According to r²SCAN+rVV10, As_Se defect in a free-standing InSe monolayer has a favored charge state with the Fermi energy at the gap centre of -1 e.

According to HSE, O vacancy close to the GaN(1-100)/SiO2 interface (5.4 Å into the amorphous SiO2 from interface 2, at a site bonded to 2 Si) (remark: one site in one model; a metastable level; this method missed its lab check) has an ε(+1/0) − E_VBM, a-SiO2 of 1.36 eV and a CTL (+1/0) depth below the a-SiO2 CBM of 6.12 eV.

According to r²SCAN, migration of the P interstitial in TiAl in P4/mmm (at the highest saddle for diffusion in three dimensions, P next to 3 Al and 3 Ti, host Al displaced off the lattice sites) (remark: run without spin, though r2SCAN would give the crystal moments) has a lower local-mode energy ħω_⊥ of phosphorus transverse to the path (frozen host) of 34 meV and a higher vibrational energy ħω of P perpendicular to the migration path (host atoms fixed) of 68 meV.

At the r²SCAN level, a C interstitial defect (C(i)) in RuAl in Pm-3m (most stable site, C next to 2 Al and 4 Ru) shows a d_min(C-Al) of 1.92 Å, a d_min(C-Ru) of 2.03 Å and a separation of the carbon atom from the closest ideal C-neighboring aluminum lattice site of 1.49 Å.

According to HISS, defect complex of an oxygen vacancy and an added hydrogen atom near the a-HfO2/a-In3GaZn2O8 heterointerface (2.0 Å into the amorphous HfO2 from interface 1) (remark: one site in one model; one charge is only metastable; the passivant doesn't stay bonded at the defect; its depth differs with its charge; the same calculation in HSE06 missed its lab check) has an ε(+3/+1) − E_VBM, a-In3GaZn2O8 of 3.37 eV.

At the transition-state theory on rev-vdW-DF2//r²SCAN+rVV10 level, the reaction O-H* + MoO2Cl2 → O-MoO2Cl* + HCl at a full inhibitor layer of butylphosphonic acid (bound by BuPO3H2 + OH* → PC4H10O3* + H2O; 0.7 per nm²) on methylated amorphous SiO2 with 2.8 Si-CH3/nm² and 1.4 OH/nm² (model of SiOCH) (1.45 nm² cell, gas at 10 Pa) (remark: not checked against measurements; an unconfirmed saddle; one patch of a glass that a learned potential made; the slab may have a lower form; with estimated vibrations) shows a log10 of the surface reaction rate constant relative to the adsorbed state, k in s⁻¹, T = 400 °C of 1.6.

At the r²SCAN level, an O atom (bonded to 1 In and 2 Ga; 2.75 Å from the defect) at an O vacancy (charge 0; the missing O was bonded to 2 In and 2 Ga; nearest metals Ga at 1.5 Å, In at 1.9 Å, In at 2.3 Å, Ga at 2.5 Å and Ga at 3.4 Å) in amorphous ternary oxide containing indium and gallium in a mole ratio of 1 to 2 (remark: not checked against measurements; a learned potential made the glass; with the core hole its sign may differ) shows a ΔE_B(O 1s, initial state) with respect to the pristine-film O average of -0.07 eV and an O 1s binding energy shift in the initial-state approximation, relative to the same atom without the defect of -0.07 eV.

According to rev-vdW-DF2, the reaction Ru(CH2CHCH2)(cod)* → Ru(cod)* + CH2CHCH2* on Ru(0001) (cod: 1,5-cyclooctadiene) (remark: the saddle has no imaginary mode on a rigid slab) has a breaking Ru-C bond distance at the TS of 3.07 Å, a net QTAIM charge on the adsorbate in the transition state of -0.35 e and a ZPVE correction to the forward barrier height of -0.02 eV.

According to HISS, N occupying the oxygen site in amorphous 2:1:3 In-Ga-Zn oxide (at an O site originally bonded to Ga at 1.78 Å, Zn at 1.88 Å, Zn at 1.97 Å, Fermi level at the conduction band minimum, against ½N2 and ½O2) (remark: a learned potential made the glass; not checked against measurements, and a related check on crystals missed; a single hole may be bound too weakly; one site in one model) has a defect formation energy, q = 0 of 4.46 eV.

According to r²SCAN, substitutional Al on the Ba site (Al(Ba)) in rhombohedral BaTiO3 has a Bader charge on Al for defect charge state q = +1 of 2.55 e.

According to ωB97M-V//ωB97X-D3(BJ), gaseous [Al(NMe2)3]2 (name: tris(dimethylamido)aluminium dimer) has a N 2p AO contribution to the ionized MO (vertical ionization) of 75 %, a H 1s AO contribution to the ionized MO (vertical ionization) of 18 % and a √⟨r²⟩ of the orbital emptied upon vertical ionization of 1.6 Å.

At the r²SCAN + T-matrix and Boltzmann transport level, substitutional Ti on the B site (Ti(B)) in zincblende BP (charge +1, Ti relaxed off the site, no free-carrier scattering, 1e20 defects/cm³) (remark: this method missed its lab check on dopants that give free carriers) shows a lattice thermal conductivity κ_L at 300 K in the mass-only approximation for defect scattering of 229 W/(m K) and a κ_lat at 300 K with the defect modeled as a pure force-constant perturbation of 188 W/(m K).

At the r²SCAN ΔSCF on r²SCAN+rVV10 geometries level, a C atom (in CH3Al; bonded to 3 H and Al) of reacted AlMe3 (split into CH3Al (on W) and 2 × CH3 (on W)) on clean W(110) surface (coverage 0.88 per nm²) (remark: its lab check passed, but had no case like this; other products may be lower) shows a C 1s core-electron binding energy (CEBE) from E_F on a scale anchored to one measured line of 283.42 eV.

According to LAK on r²SCAN geometries, a Ga atom (bonded to 4 O at 1.84 to 1.89 Å) (the lower in coupling of 2 such) in amorphous In-Ga-Zn-O (In:Ga:Zn = 1:4:1) (defect-free, quenched sample 2) (remark: such values missed their lab check; a learned potential made the glass) has a C_Q(⁷¹Ga) of -17.6 MHz.

At the r²SCAN+rVV10 level, the band of the O-H stretch of OH bonded to Ga (6 modes per cell) on OH/H-terminated GaAs(110) (one OH on each surface Ga, one H on each surface As) (1.4 nm² cell) shows a harmonic band position averaged over modes with intensities as weights of 3778 cm^-1, an anharmonicity-corrected wavenumber (Morse model) of 3591 cm^-1 and a harmonic wavenumber ν̃ of the deuterated analogue (D instead of H) of 2751 cm^-1.

According to rev-vdW-DF2//r²SCAN+rVV10, C2H6 adsorbed on β-Si3N4(0001) carrying 6.0 F atoms and 6.0 NH groups per square nanometre (coverage 0.67 per nm², intact) (remark: not checked against measurements) has an adsorption energy, defined as E(adsorbate/surface) − E(surface) − E(free adsorbate) of -0.22 eV.

According to r²SCAN on r²SCAN+rVV10 geometries, an O atom (in C3H7O; bonded to C, and to Al of the surface) of reacted iPrOH (split into C3H7O (on Al) and H (on N)) on bare AlN(10-10) (coverage 1.08 per nm²) (remark: other products may be lower) has a ground-state q_Bader(O) of -1.41 e, a Bader charge of O with the core hole (hole charge included) of -0.79 e and a core-hole-induced increase in the adsorbate's Bader electron count (overestimates CT) of 0.15.

At the ωB97M-V//ωB97X-D3(BJ) level, gaseous SnFBr (name: bromofluorotin) shows a Br 4p AO contribution to the ionized MO (vertical ionization) of 48 %, a Sn 5s AO contribution to the ionized MO (vertical ionization) of 25 %, a Sn 5p AO contribution to the ionized MO (vertical ionization) of 16 %, a F 2p AO contribution to the ionized MO (vertical ionization) of 8 % and a √⟨r²⟩ of the orbital emptied upon vertical ionization of 2.1 Å.

According to rev-vdW-DF2 on r²SCAN+rVV10 geometries, single Cs atom on freestanding pristine monolayer HfS2 in the 1T phase (remark: not checked against measurements; may not be converged) has a through-sheet diffusion barrier from where the atom lands of 7.94 eV.

According to r²SCAN+rVV10, AlMe3 adsorbed on chlorinated rutile TiO2(110), with 2.6 terminal Cl and 2.6 bridging Cl per nm² (coverage 0.87 per nm², intact) (remark: not checked against measurements; depends on the slab's thickness; counts from the monomer, though the vapour can be largely dimers; at best metastable, as a reacted form is lower in r2SCAN+rVV10) has an adsorption energy, defined as E(adsorbate/surface) − E(surface) − E(free adsorbate) of -1.18 eV.

According to r²SCAN-D4//ωB97X-D3(BJ), the gas-phase dissociative ionization e⁻ + Ru(CO)3(thf) → Ru(CO)2(thf)⁺ + CO + 2 e⁻ (thf: tetrahydrofuran) (remark: not checked against measurements) has a minimum energy thermochemically required for the reaction at 0 K of 8.37 eV.

According to GGA-PBEsol, He on an interstitial site at the 90° (edge) 1/2⟨111⟩ dislocation in Mo in Im-3m (Burgers vector 1/2⟨111⟩, line along ⟨112⟩, glide plane (110), one defect per 7.7 Å of line) has a nearest-neighbor distance of He in the bulk of 1.89 Å and a q_Löwdin(He), bulk of 0.23 e.

According to r²SCAN, an O atom (bonded to 1 In, 1 Ga and 1 Zn; 2.70 Å from the defect) (the higher in coupling of 2 such) at an O vacancy holding one H (charge -1; as H on metal; the missing O was bonded to 1 In and 2 Ga; nearest metals Ga at 1.6 Å, Ga at 1.8 Å, In at 2.3 Å, Zn at 3.2 Å and Zn at 3.2 Å) in InGaZnO4 in a low-density amorphous state at 4.75 g/cm³ (remark: such values missed their lab check; a learned potential made the glass; metals trap two of the electrons, and in HSE06 such forms are almost never as stable as charge +1) has a ¹⁷O QCC (C_Q) of 5.27 MHz and an EFG asymmetry parameter η of 0.03.

At the HSE level, substitutional C on the O site (C(O)) in m-ZrO2 (charge +1, spin 1/2, on the O site with 3 Zr at a mean 2.09 Å, about C1 symmetry, nucleus: O with 4 Zr at 2.16 to 2.29 Å, 2.65 Å from the atom with the most spin) (remark: this charge is never the stable one) shows an oxygen-17 hyperfine interaction tensor eigenvalue closest to zero of -5.46 MHz, a principal component of A(¹⁷O) with the second-largest magnitude of -5.63 MHz, a largest-magnitude principal value of the ¹⁷O hyperfine tensor of -18.8 MHz and a core-polarization contribution to the ¹⁷O isotropic hyperfine coupling constant of 3.25 MHz.